Calculated properties

Compound & Space group & Case & Method & Remark & Result \\
\hline
C (carbon) & Fd-3m & Si-S pair (Si_C–S_C), q = -1, S = 1/2, approximate Cs symmetry & PBEsol on HSE06 geometries & - & net spin on all the C atoms 0.77 electrons; net spin on all the S atoms 0.21 electrons; net spin on all the Si atoms 0.01 electrons \\
association complex formed by WOF4 and SiH2I2 in the gas phase before they exchange ligands to yield WOF3I and SiH2FI & - & singlet state & PW6B95-D3(BJ)//ωB97X-D3(BJ) & not checked against measurements & enthalpy at 298 K relative to the separated reactants -28.8 kJ/mol \\